First-principles data

* α-NdB3O6, C_O, 8f (0.1, 0.31, 0.99), growth conditions giving the lowest defect formation energy: r2SCAN with HSE06 band edges (remark: further charges may be stable) formation energy at the VBM for charge state -2 11.46 eV
* monoclinic HfO2 (space group P21/c), C on O's site next to Nb on Hf's site: HSE06 hybrid DFT E_bind ((C_O-Nb_Hf)^4+ from C_O^3+ + Nb_Hf^1+, energy released on pairing) -0.24 eV, E_bind ((C_O-Nb_Hf)^3+ from C_O^2+ + Nb_Hf^1+, energy released on pairing) 0.54 eV, E_bind ((C_O-Nb_Hf)^2+ from C_O^1+ + Nb_Hf^1+, energy released on pairing) 0.77 eV, E_bind ((C_O-Nb_Hf)^1- from C_O^2- + Nb_Hf^1+, energy released on pairing) 1.71 eV, E_bind ((C_O-Nb_Hf)^2- from C_O^2- + Nb_Hf^0, energy released on pairing) 0.49 eV, E_bind ((C_O-Nb_Hf)^3- from C_O^2- + Nb_Hf^1-, energy released on pairing) -0.47 eV